Formula, Space group, Theory, Remark, Bulk modulus [GPa]
intermetallic NbIrCo, P6₃/mmc, PET-OMat-S (machine-learned potential), -, 247
intermetallic Au₁₀ZnAg, C2/m, PET-MAD-S 1.6 (machine-learned potential), -, 113
Cd6S5Te, P3m1, Stillinger-Weber (force field), -, 59
intermetallic MgYAgAu, I4/mmm, DFT-PBEsol, -, 80
Ga₄AsBi₃, P-43m, DFT-HSE06, -, 48
Mo2SiGe3, C2, MACE-MPA-0 (machine-learned potential), -, 180
Ag₃NO₃S, R3c, MACE-MPA-0 (machine-learned potential), -, 27
Heusler TaRu₂Al, Fm-3m, DFT-PBEsol, -, 262
ordered Ba₀.₅Sr₀.₅NbO₃, Fm-3m, MACE-MPA-0 (machine-learned potential), -, 163
Zn7S5Te2, R3m, PET-MAD-S 1.6 (machine-learned potential), -, 65
intermetallic Nb₃Mo₃PtAl, R3, DFT-PBEsol, -, 227
nickel aluminum germanide (Ni₂Al₂Ge), P-3m1, MACE-MPA-0 (machine-learned potential), -, 141
ordered Ba₀.₅Ca₀.₅WO₄, I-4, DFT-PBEsol, -, 69
In₂Al₄N₅P, P3m1, DFT-HSE06, -, 153
FrBe₂BO₃F₂, R32, PET-MAD-S 1.6+D3(BJ) (machine-learned potential), -, 66
gold gallium selenide (AuGaSe₂), C2, DFT-PBEsol, -, 39
sodium zinc chloride (NaZnCl₃), Cmc2₁, HSE06+D3(BJ), -, 19
ordered Rb₂Se₀.₅Te₀.₅, R-3m, PET-OMat-S+D3(BJ) (machine-learned potential), -, 14
yttrium titanium fluoride (YTiF₆), Fm-3m, PET-OMat-S (machine-learned potential), -, 83
intermetallic V₄Rh₄Zn₃In, I4mm, PET-MAD-S 1.6 (machine-learned potential), doubtful: the cell is unstable against strain in DFT, 127
nickel zinc silicide (NiZn₂Si), I-4m2, PET-OMat-S (machine-learned potential), -, 115
Ti4Pt4Ge3Si, Pmm2, DFT-PBEsol, -, 170
MgB₂SiO₆, R-3, DFT-PBEsol, -, 169
Sn₈CSi, I-4, DFT-HSE06, -, 57